- Hf2Sn (space group I4/mmm): MACE-MPA-0 (machine-learned potential) stiffness matrix element C11 99.30 GPa, stiffness matrix element C12 127.2 GPa, stiffness matrix element C13 89.59 GPa, stiffness matrix element C33 195.2 GPa, stiffness matrix element C44 74.76 GPa
- tetragonal ordered IrGe$_{0.5}$Si$_{0.5}$ (space group P4/nmm, #129): PET-OMat-S (machine-learned potential) stiffness matrix element C11 154.1 GPa, stiffness matrix element C12 261.5 GPa, stiffness matrix element C13 157.7 GPa, stiffness matrix element C33 268.4 GPa, stiffness matrix element C44 53.76 GPa
- Ba2HfMoO6 (space group Fm-3m): SevenNet-0 (machine-learned potential) stiffness matrix element C11 -40.05 GPa, stiffness matrix element C12 238.0 GPa, stiffness matrix element C44 58.15 GPa
- tetragonal NbW$_2$Al$_5$ intermetallic (space group P4/mmm, #123): DFT-PBEsol (remark: doubtful: the cell is unstable against strain in DFT) stiffness matrix element C11 158.1 GPa, stiffness matrix element C12 216.8 GPa, stiffness matrix element C13 132.5 GPa, stiffness matrix element C33 208.5 GPa, stiffness matrix element C44 102.2 GPa
- tetragonal LaSb$_2$O$_4$Cl (space group P4/mmm, #123): MACE-MPA-0 (machine-learned potential) stiffness matrix element C11 154.3 GPa, stiffness matrix element C12 84.90 GPa, stiffness matrix element C13 35.52 GPa, stiffness matrix element C33 94.32 GPa, stiffness matrix element C44 -15.87 GPa
- tetragonal AuCd$_4$ intermetallic (space group I4/m, #87): DFT-PBEsol (remark: doubtful: the cell is unstable against strain in DFT) stiffness matrix element C11 92.06 GPa, stiffness matrix element C12 73.72 GPa, stiffness matrix element C13 71.92 GPa, stiffness matrix element C33 94.52 GPa, stiffness matrix element C44 -7.68 GPa
- PtAuAs2 (space group P-3m1): PET-OMat-S (machine-learned potential) stiffness matrix element C11 104.2 GPa, stiffness matrix element C12 70.25 GPa, stiffness matrix element C13 90.61 GPa, stiffness matrix element C33 199.7 GPa, stiffness matrix element C44 -3.96 GPa
- rhombohedral AgCo$_4$NiGa$_2$ intermetallic (space group R$\bar{3}$m, #166): SevenNet-l3i5 (machine-learned potential) stiffness matrix element C11 268.6 GPa, stiffness matrix element C12 130.8 GPa, stiffness matrix element C13 108.2 GPa, stiffness matrix element C33 190.9 GPa, stiffness matrix element C44 28.83 GPa